DFT results

MoB2O6 (P-1); r2SCAN meta-GGA; volume: 12.4 Å³ per atom
BiAl2SbO6 (#81); r2SCAN meta-GGA; volume: 12.6 Å³ per atom
barium indium nitride Ba$_3$InN$_3$ (P6$_3$/m, no. 176); r2SCAN meta-GGA; formation energy: -0.51 eV per atom
W(N3)6 (P-3), (10-10) surface; r2SCAN+rVV10; surface energy: 0.11 J/m²
hafnium ruthenium carbide HfRu$_3$C (Pm$\bar{3}$m, no. 221); r2SCAN meta-GGA; density: 12.25 g/cm³; energy above competing phases: 36 meV/atom; cohesive energy: 6.97 eV/atom; states at Fermi level: 0.26 per eV per atom
lead nickel oxide PbNi$_{37}$O$_{38}$ (R$\bar{3}$, no. 148); r2SCAN+U; bulk modulus: 205 GPa
ordered Sr$_{0.5}$Ca$_{2.5}$WO$_6$ (R3, no. 146); HSE06 hybrid DFT; formation energy: -2.82 eV per atom
calcium cadmium oxide Ca$_3$CdO$_4$ (C2/m, no. 12), Na$_{\mathrm{Ca}}$; r2SCAN, against HSE06's band edges; defect's deepest level, from the nearer band edge: 0.80 eV; dopant acceptor level above the valence-band top: 0.80 eV
Ca3GeSe3S (R3m); G0W0 with spin-orbit coupling; calculated band gap: 2.59 eV
ReB$_3$ (rhenium triboride) (P$\bar{3}$m1, no. 164); r2SCAN meta-GGA; bulk modulus: 335 GPa
intermetallic ThRu$_3$ (P4/mbm, no. 127); r2SCAN meta-GGA; shear modulus: 49 GPa; Young's modulus: 137 GPa
thallium rhodium ruthenium oxide Tl$_4$RhRu$_3$O$_{14}$ (Pmna, no. 53); r2SCAN meta-GGA; energy to give off O2: 2.00 eV per molecule; mass that the first step gives off as O2: 1.2 %